[r2SCAN+rVV10] Ta₇Se₂S in Cm, no. 8: total magnetic moment per atom = 0.00 Bohr magnetons per atom
[r²SCAN] Rh11PdIn20Ga4Te4 in Amm2: total magnetic moment per atom = 0.00 Bohr magnetons per atom
[r2SCANh] InAg₂₃S₈Br₈ in C2, no. 5: total magnetic moment per atom = 0.00 Bohr magnetons per atom
[r2SCANh] Cu8MgCd15In7BS32 in P1: total magnetic moment per atom = 0.00 Bohr magnetons per atom
[PBEsol] GaBa₃Te₄Br in I4/mcm, no. 140: total magnetic moment per atom = 0.00 Bohr magnetons per atom
[r2SCAN+rVV10] Mg₄KTe₄I in P2₁3, no. 198: total magnetic moment per atom = 0.00 Bohr magnetons per atom
[r²SCAN] Al₉Ir₃Sc₂ in C2/c, no. 15: total magnetic moment per atom = 0.00 Bohr magnetons per atom
[r2SCAN+rVV10] Mg₃K₂Cs₂F₁₀ in Cmce, no. 64: total magnetic moment per atom = 0.00 Bohr magnetons per atom